According to r2SCAN+rVV10, the band of the rock of CH3 bonded to C (mixed with the O-C stretch of CH2 bonded to C and O; C-C stretch of CH3 bonded to C; the 2nd highest in wavenumber of 3 such; one mode per cell) at the reacting site after the step O-H* + Hf(OEt)4 → O-Hf(OEt)3* + EtOH on alpha-cristobalite SiO<sub>2</sub> (101) surface carrying 4.9 × 10¹⁴ single silanols/cm² (lateral cell size 1.6 nm²) (remark: not checked against measurements; the product may have lower forms) has an infrared intensity (per cell, field normal to the surface) of 14 km/mol.
According to RPBE on rescaled r2SCAN geometries, one oxygen atom introduced into the amorphous NbN structure (zero-point energy omitted, average of the model structures) (remark: not checked against measurements; a most stable site has a host atom moved to another place, and a lower one may have been missed; a cell of the glass isn't fully settled; a learned potential made the glass) has a solution energy at the most stable site (per atom, from triplet O2 gas) of -3.36 eV.
According to r2SCAN-D4/SMD//B3LYP-D4, the aqueous oxidation of the Ge-Ge bond of GeH-Ge at a corner of a ten-atom cage cut from germanium and capped with H, as on a (111) face (a cluster model of germanium) by HO2⁻ (stepwise oxidative pathway, 1 M etchant, 3 added explicit waters) (remark: this method missed its lab check; the change with temperature is unreliable; ωB97M-V's barriers for Ge and SiGe are far above those from measured etch rates) has a log10 of the Eyring rate per bond in s⁻¹ (80 °C, 1 mol/L of etchant) of -1.3.
At the HSE06 on r2SCAN geometries level, an O atom (bonded to 1 In, 1 Ga and 1 Zn; 2.95 Å from the defect) at an O vacancy holding one H (charge +1; as H on metal; the missing O was bonded to 2 In and 2 Ga; nearest metals Ga at 1.8 Å, Ga at 2.1 Å, In at 2.5 Å, In at 2.6 Å and In at 3.6 Å) in amorphous multicomponent oxide with In, Ga and Zn cations in a mole ratio of 3:2:1 (remark: such values missed their lab check; a learned potential made the glass) shows a quadrupole coupling C_Q of ¹⁷O of 4.79 MHz.
According to r²SCAN, the point defect Ta<sub>Hf</sub> in ordered Hf<sub>0.5</sub>Zr<sub>0.5</sub>O<sub>2</sub> [Pc] (N↑ − N↓ equivalent to 1 μB at q = 0 and 2 μB at q = -1) (remark: the host also self-traps holes; such values missed their lab check) has an emission width at 0 K (hole capture at charge -1) of 0.50 eV.
At the PBEsol on HSE06 geometries level, the S<sub>N</sub>-H<sub>i</sub> complex in zinc-blende BN (charge +1, spin 1/2, about Cs symmetry, nucleus: B with 3 N at 1.52 to 1.54 Å and 1 S at 1.78 Å, 2.57 Å from the atom with the most spin) (remark: this charge is never the stable one) shows an isotropic ¹¹B hyperfine coupling a of 16.1 MHz, an axial ¹¹B hyperfine coupling b (A∥ = a + 2b) of 1.82 MHz, a quadrupole coupling eQVzz/h of ¹¹B of 0.91 MHz and a net spin on the atom (in its Voronoi cell) of 0.030 electrons.
At the transition-state theory with Eckart tunneling on ωB97M-V//ωB97X-D3(BJ) level, the gas-phase protolysis W(CH3)6 + HCOOH → W(HCOO)(CH3)5 + CH4 (remark: this method missed its lab check on rates) shows a log10 of the reaction probability per collision (100 °C, high-pressure limit) of -8.8, a log10 of the reaction probability per collision (200 °C, high-pressure limit) of -8.5, a log10 of the reaction probability per collision (300 °C, high-pressure limit) of -8.2 and a log10 of the reaction probability per collision (400 °C, high-pressure limit) of -8.0.
At the PW6B95-D3(BJ)//ωB97X-D3(BJ) level, the gas-phase reaction ZnCl<sub>2</sub> + (CH<sub>3</sub>)<sub>3</sub>CNH<sub>2</sub> → Zn((CH<sub>3</sub>)<sub>3</sub>CNH)Cl + HCl shows a reaction enthalpy at 298 K of 103.3 kJ/mol.
According to optB88-vdW on rev-vdW-DF2 geometries, an ordered monolayer of the thiol C10H5F17S (R-SH → RS* + ½ H2, R = 1H,1H,2H,2H-perfluorodecyl) on clean ZrN(100) surface (remark: not checked against measurements; a small difference, which magnifies errors) has a reaction energy per added molecule (on going from 2.73 to 3.18 per nm², negative if favourable) of -2.3 eV and a reaction energy per added molecule (on going from 3.18 to 3.82 per nm², negative if favourable) of -2.9 eV.
At the PBEsol (partly with r2SCAN force constants) + T-matrix level, the point defect Sb<sub>Si</sub> in beta-Si<sub>3</sub>N<sub>4</sub> (charge state +1) (remark: not checked against measurements; the defect's scattering is probably a little low; a charged defect's resonance can depend on the cell's size; this method makes the pure crystal's conductivity far too high) shows a lowest resonant phonon-scattering frequency (sharp or broad, from the scattering phase shifts) of 4.0 THz.
According to r2SCAN+rVV10, an I atom (bonded to C, and to 2 W of the surface) of intact adsorbed EtI on pristine W(110) (coverage 0.88 × 10¹⁴ cm⁻²) (remark: at best metastable, as a reacted form is lower) has a bond length I-C of 2.26 Å, a bond length I-W (to the surface) of 2.81 Å and a height above the adsorbate-free surface's top heavy atom of 2.5 Å.
At the r²SCAN level, the P<sub>N</sub>-V<sub>Ga</sub> complex in GaN (N↑ − N↓ equivalent to 1 μB at q = 0 and 0 μB at q = -1) (remark: the same atoms are lower as another defect; it has rearranged away from the named sites; one charge would lose its carrier to a band; from an extrapolated curve; such values missed their lab check) shows a relaxation energy (charge -1, from the geometry of charge 0) of 2.55 eV.
At the PBEsol on r2SCAN+rVV10 geometries level, an unsupported (101) thin film of I41/amd anatase TiO<sub>2</sub> with a thickness of 6 metal-atom layers ((2×1) slab cell, clean, 1 Ta-for-Ti and 1 N-for-O substitutions per 39 Å² surface unit cell, dopants in the subsurface cation layer (second from the surface)) (remark: not checked against measurements) shows a solution energy (taking up monoclinic TaON and giving off rutile TiO2) of 0.447 eV per Ta and a change on doping in the vacuum-level step (face near the dopants minus far face) of 0.25 eV.
According to RPBE//r2SCAN+rVV10, the etch step *Zn + *OH + HF(g) + HF(g) → *Zn-F + HF(g) + H2O(g) (HF turning OH into H2O, with a second HF as the proton's relay) on hydroxylated wurtzite ZnO(10-10), with 3.0 terminal OH, 3.0 bridging OH and 3.0 H2O per nm² (1.34 nm² cell) (remark: not checked against measurements; a barrierless path may exist; a higher saddle may lie on the way; the saddle covers only a later part of the step; the saddle covers only part of the step) has a reverse barrier (from the adsorbed products) of 0.36 eV.
According to HSE06-D3(BJ) on r2SCAN+rVV10 geometries, a bilayer of WSiGeN4 (N-Ge-N-W-N-Si-N from the bottom) on WSiGeN4 (N-Si-N-W-N-Ge-N from the bottom) in AbBcBbA AbBcBbA stacking (bottom-up stacking notation, uppercase anions) (remark: not checked against measurements; sensitive to the layer spacing, which this method didn't relax) has an energy relative to AbBcBbA BcCaCcB stacking of 97.95 meV per unit cell.
According to rev-vdW-DF2//r2SCAN+rVV10, the reaction OH* + H2O2 → OOH* + H2O (surface group's replacement) on hydroxylated rutile SnO<sub>2</sub>(110) (4.7 terminal OH nm⁻², 4.7 bridging OH nm⁻²) (1.29 nm² slab cell) (remark: not checked against measurements; a lower path may exist; sensitive to the slab's thickness) has an activation barrier (from the adsorbed state) of 1.05 eV, a transition-state energy (relative to the separated reactants) of 0.44 eV and a reverse barrier (from the adsorbed products) of 0.93 eV.
According to RPBE//rev-vdW-DF2, SiH(CH<sub>3</sub>)<sub>3</sub>* → Si(CH<sub>3</sub>)<sub>3</sub>* + H* on Mo(110) precovered with 4.5 N(CH<sub>3</sub>)<sub>2</sub>/nm² (simulation cell of 1.12 nm² in the surface plane) (remark: the layer rearranges into a higher form than its reference, and a lower one may exist; the clean surface's value is doubtful) has an energy of the transition state less that on the clean surface, both relative to the gas of 2.21 eV.
At the rev-vdW-DF2 level, CH<sub>3</sub>CH(CH<sub>3</sub>)OH* → CH<sub>3</sub>CH(CH<sub>2</sub>)OH* + H* on acac-precovered Rh(111) (1.9 acac/nm²) (1.57 nm² cell, acac: acetylacetonate) (remark: this method missed its lab check on clean surfaces' barriers; the clean surface's cell may differ in width) shows an energy of the transition state less that on the clean surface, both relative to the gas of -0.14 eV.
According to r²SCAN, CdTe [F-43m] (under equibiaxial tensile strain in the (111) plane, relaxed along the normal) (remark: past the first instability in r2SCAN) has a strain energy (at 16% biaxial strain) of 297.5 meV/atom, a strain energy (at 18% biaxial strain) of 358.4 meV/atom, a strain energy (at 20% biaxial strain) of 420.8 meV/atom, a strain energy (at 22% biaxial strain) of 483.8 meV/atom, a strain energy (at 24% biaxial strain) of 546.8 meV/atom and a strain energy (at 26% biaxial strain) of 609.2 meV/atom.
At the r²SCAN level, an O atom (bonded to 4 In; 3.71 Å from the defect) at an O vacancy holding two H (charge +2; as one H on metal and a hydroxyl; the missing O was bonded to 2 In and 1 Zn; nearest metals Zn at 1.8 Å, In at 2.2 Å, In at 2.5 Å, In at 3.4 Å and In at 3.4 Å) in amorphous In-Zn oxide (In:Zn = 5:1) (remark: such values missed their lab check; a learned potential made the glass) shows a quadrupole coupling C_Q of ¹⁷O of 2.61 MHz and a field-gradient asymmetry η of 0.33.
At the LAK on r2SCAN geometries level, an O atom (bonded to 2 In and 2 Ga; 2.61 Å from the defect) at an O vacancy (charge 0; the missing O was bonded to 3 In and 1 Ga; nearest metals In at 1.6 Å, In at 2.0 Å, Ga at 2.4 Å, In at 2.4 Å and In at 3.7 Å) in amorphous ternary oxide containing indium and gallium in a mole ratio of 1 to 1 (remark: such values missed their lab check; a learned potential made the glass) shows a quadrupole coupling C_Q of ¹⁷O of -3.63 MHz.
According to PBEsol ΔSCF on HSE06 geometries, an Al atom (bonded to 3 O at 1.81 to 1.90 Å, 1 C at 2.01 Å and 1 F at 2.15 Å; bonded to the added F; 1.0 Å into the amorphous Al2O3 from the interface at the C face (000-1) of 4H-SiC) at a C dangling bond (backed by three Si) with added F (charge 0; 0.4 Å into the 4H-SiC from the interface at the C face (000-1) of 4H-SiC) in a stack of Al<sub>2</sub>O<sub>3</sub>/4H-SiC(0001) (remark: atoms' shifts narrowly missed their lab check; one small model of the interface; includes a wider rearrangement of the stack; the frozen core made Al's shifts 12% off in test molecules) has a core-level Al 2p binding-energy shift (relative to the mean line inside the amorphous Al2O3 without the defect) of -0.07 eV, an initial-state part of the Al 2p shift (relative to the mean line inside the amorphous Al2O3 without the defect) of 0.48 eV and a final-state (screening) part of the Al 2p shift (relative to the mean line inside the amorphous Al2O3 without the defect) of -0.55 eV.
At the r2SCAN ΔSCF level, an In atom (with a share of the trapped electrons; neighbours O at 2.17, 2.20, 2.25 and 2.36 Å; nearest metal Ga at 2.66 Å; 4.73 Å from the defect) at an O vacancy holding one H (charge -1; as H on metal; the missing O was bonded to 1 In, 1 Ga and 1 Zn; nearest metals Zn at 1.5 Å, In at 2.1 Å, Ga at 2.5 Å, Zn at 3.3 Å and Zn at 3.4 Å) in amorphous multicomponent oxide with In, Ga and Zn cations in a mole ratio of 5:1:3 (remark: not checked against measurements; a learned potential made the glass; it may ionize in a larger cell; metals trap two of the electrons, and in HSE06 such forms are almost never as stable as charge +1; without the cell's charged background, about 0.2 eV higher per unit of positive charge) shows a core-level In 3d binding-energy shift (relative to its element's mean in the defect-free film) of -0.35 eV.
According to PBE0-D3(BJ)/SMD//B3LYP-D4, the aqueous oxidation of the Ge-H bond of GeH2(SiH3)-H (a cluster model of SiGe) by peracetic acid with HF (3 further explicit waters, etchant at 1 mol/L, its parts already together, one-step oxidation) (remark: this method missed its lab check; the change with temperature is unreliable; B3LYP-D4 and ωB97M-V disagree, so the saddle may be misplaced; ωB97M-V's barriers for Ge and SiGe are far above those from measured etch rates) has a log10 of the Eyring rate per bond in s⁻¹ (80 °C, 1 mol/L of preassociated etchant) of -3.1.